Simulation summary

K2AuAgS2 (space group C2/m) by r2SCAN+D3(BJ) (remark: doubtful) -> mh* (harmonic average over directions) 0.435 m0
PbCd2SeS2 (space group Cm, monoclinic) by rev-vdW-DF2 -> cell volume per atom 29.9 Å3/atom
Rb2YScS4 (space group P2/m, monoclinic) by LDA -> cell volume per atom 24.2 Å3/atom
Ba2Sr2As2O (space group I4/mmm, tetragonal) by HSE -> ΔHf -1.76 eV per atom
Ag2HgGeS4 (space group I-42m, tetragonal), ε_biax = -3% in the (001) plane by HSE -> lowest Γ-point phonon frequency excluding acoustic modes (imaginary reported as negative) 28.96 cm^-1
ZrS2 (space group R-3m), at 0.5 GPa by vdW-DF-C09 -> cell volume per atom 22.0 Å3/atom
InAl2N3 (space group Cmc2_1, orthorhombic) by HSE -> calculated VBM–CBM gap 3.51 eV
HfZr2MoN4 (space group P3m1, trigonal) by r2SCAN+SOC -> calculated VBM–CBM gap 0.00 eV
rubidium tetrabromopalladate (space group I4/mmm, tetragonal) by r²SCAN (remark: without LO-TO splitting) -> maximum zone-center phonon frequency (no LO-TO splitting) 242 cm^-1
Rh3Ag2Sb (space group P-3m1), -1.2% biaxial strain in the (0001) plane by r2SCAN+SOC -> density of states N(E) averaged over approximately EF ± 0.2 eV 0.772 states/eV per atom, strain energy 4.860 meV atom⁻¹, mean in-plane stress σ∥ (positive = tensile) -4.153 GPa
SbInF6 (space group R-3) by r²SCAN (remark: doubtful) -> cell volume per atom 16.4 Å3/atom
Sr2Au3Ge (space group R-3m, rhombohedral) by MACE-MPA-0 (machine-learned potential) -> cell volume per atom 23.4 Å3/atom